Formula  Symmetry  Case  Method  Length of the most stretched Ga–As bond at 17.5% shear strain [Å]  Length of the most stretched Ga–As bond at 21% shear strain [Å]  Length of the most stretched Ga–As bond at 24.5% shear strain [Å]  Length of the most stretched Ga–As bond at 28% shear strain [Å]  Length of the most stretched Ga–As bond at 31.5% shear strain [Å]  Length of the most stretched Ga–As bond at 35% shear strain [Å]
GaAs  No. 216  relaxed (111)[11-2] shear, constant hydrostatic P = 4 GPa, stress and strain measured from the pressurized state  DFT (r2SCAN)  2.448  2.455  2.462  2.467  2.473  2.480